Crystal, Space group, Case, Method, Remark, Workfunction [eV]
Fe3Ga, -, "(10-10) film, ≈13 Å thick, Fe → Ti substitution at the outermost Fe sites", DFT-PBEsol, doubtful, 4.28
Hf2PtSi2(1 0 0) surface, P4/mbm, t_film = 9.5 Å, DFT-PBEsol, -, 3.71
Ni7Al(1 0 0) surface, I4/mmm, t_film = 8.7 Å, DFT-PBEsol, -, 4.94
CaRhBi(1 0 0) surface, Pnma, t_film = 14.6 Å, hybrid DFT (HSE06), doubtful: this k-mesh is coarse for a metal, 4.09
TeSe2, -, "point defect V_{Te}^{0} in a sheet, 36-atom simulation cell", DFT-PBEsol, doubtful, 5.62
Zr6CuAs2, P-62m, "(10-10) surface, 19.2 Å film", r²SCAN+SOC, -, 3.66
Zr5MoRh4(1 1 0) surface, P4/mmm, t_film = 4.7 Å, DFT (r2SCAN), -, 3.81
Ti6Al2O(0001) surface, P-3m1, t_film = 9.3 Å, vdW-DF-C09, -, 4.15
Mo2Rh2Pt5(0 0 1) surface, C2/m, t_film = 15.6 Å, hybrid DFT (HSE06), -, 4.96
HfNb2Si2, -, "(100) film, about 10 Å thick (on the ordered crystal's own axes)", hybrid DFT (HSE06), -, 4.09
Zr4AsN2S(11-20) surface, P-6m2, t_film = 8.4 Å, hybrid DFT (HSE06), -, 3.15
AgZn4(0 0 1) surface, C2/m, t_film = 11.6 Å, DFT (r2SCAN), -, 4.19
VMo2(0 0 1) surface, I4/mmm, t_film = 4.6 Å, DFT (r2SCAN), -, 3.92
CaY2Ru, P4/mmm, "(110) surface, 4.8 Å film", DFT-PBEsol, -, 3.16
BaNiGa2, Cmcm, "(001) surface, 3.5 Å film", r²SCAN+rVV10, -, 3.29
Zr3Zn2O(0 0 1) surface, P4_132, t_film = 7.2 Å, hybrid DFT (HSE06), -, 3.44